First-principles data

| Formula | System | Method | Remark | Harmonic frequency [cm^-1] |
|---|---|---|---|---|
| α-cristobalite SiO2(101) with 4.9 single silanols per nm² | band of the bend of OH bonded to Si (mixed with the Si-O stretch of OH bonded to Si; the higher in wavenumber of 2 such; one mode per cell) at the reacting site after the step In-O-H* + HfCl4 → In-O-HfCl3* + HCl (earlier: InMe3 binds at O-H and loses Me as CH4, then H2O replaces the grafted group's Me with OH, releasing CH4 (twice)), 1.6 nm² cell | GGA-PBEsol | such values missed their lab check in r2SCAN+rVV10; another conformer than in r2SCAN+rVV10; the product may have lower forms | 1084 |